{"formula": "non-crystalline In–Ga–Zn oxide with [In]:[Ga]:[Zn] = 1:3:6", "case": "H atom (neighbours Zn at 1.58 Å (which has 2 O), Zn at 1.75 Å (3 O); nearest O at 2.57 and 2.84 Å) at an O vacancy holding one H (charge +1; as H on metal; the missing O was bonded to 1 Ga and 3 Zn; nearest metals Zn at 1.7 Å, Zn at 2.1 Å, Ga at 2.7 Å, Zn at 2.7 Å and Ga at 3.5 Å)", "xc": "LAK on r2SCAN geometries", "remark": "such values missed their lab check, which had only other elements; a learned potential made the glass", "²H quadrupole coupling constant C_Q [MHz]": 0.078, "η (EFG)": 0.28}
{"formula": "ferroelectric LiNbO3", "sg": "R3c", "case": "Fe on Nb's site", "xc": "r2SCAN with HSE06 band edges", "remark": "this method missed its lab check on levels", "zero-phonon line for electron capture in charge state 0 [eV]": 2.77, "Franck–Condon relaxation energy on electron trapping by the 0 charge state [eV]": 1.09, "average phonon energy for electron capture in charge state 0 [meV]": 75, "lower-bound estimate of the Huang–Rhys parameter S for electron trapping in charge state 0": 14.5, "configuration-coordinate crossing-point barrier for electron capture by the 0 charge state [eV]": 0.65, "photoluminescence linewidth at room temperature for recombination of a conduction-band electron with the defect in charge state 0 [eV]": 0.71}